Simulation summary

When GaLaOSe₂ [P4/nmm] is calculated with PBE0, the computed bandgap energy is 2.52 eV.

We ran PBEsol on ZnHg₂Cd₃Se₆ [P3m1] (in the unit cell of Cd₃Hg₂ZnS₆) (remark: doubtful: the gap is so narrow that the bands may be crossed or inverted) and found that its computed bandgap energy is 0.04 eV.

We ran HSE06 on AgGaClBr3 [P1] and found that its computed bandgap energy is 4.20 eV.

When NbZr2Ru4Ge2Si2 [Immm] is calculated with HISS, the computed bandgap energy is 0.00 eV.

When Zn₅Hg₂Se₂Te₅ [R3m] is calculated with HSE06, the computed bandgap energy is 0.44 eV.

When Sc₂MgGeN₄ [I4̄2m] (-0.5% [100] uniaxial strain) is calculated with HSE06, the computed bandgap energy is 4.00 eV.

We ran rev-vdW-DF2 on Zr₃Br₂Cl₄ [P3m1] and found that its computed bandgap energy is 0.46 eV.

When CO₂ [P4₂/mnm] (pressurized to 0.5 GPa) is calculated with HSE06+D3, the computed bandgap energy is 8.35 eV.

When HfCs₂I₃Cl₃ [Fmm2] is calculated with evGW0@r²SCAN, the computed bandgap energy is 5.16 eV.

We ran HSE06 on Cu₄CaP₂ [R3̄m] and found that its computed bandgap energy is 0.00 eV.

When ScGa₂B₂N₅ [R3m] is calculated with HSE06, the computed bandgap energy is 3.21 eV.

We ran HSEsol on Ga₂Zn₃Se₆ [R3] (biaxially strained by +2% in the (101̄0) plane) and found that its computed bandgap energy is 2.02 eV.

We ran LDA on In₄NAs₂Sb [R3m] and found that its computed bandgap energy is 0.00 eV.

When FeCo2Al3 [I4/mmm] (I4/mmm order with 56% unlike pairs) is calculated with r²SCAN, the computed bandgap energy is 0.00 eV.

We ran mBJ on Sc₂BeSiN₄ [I4̄2m] and found that its computed bandgap energy is 2.96 eV.

We ran r²SCAN on Cr₂Sr₃C₈ [R3̄m] and found that its computed bandgap energy is 0.00 eV.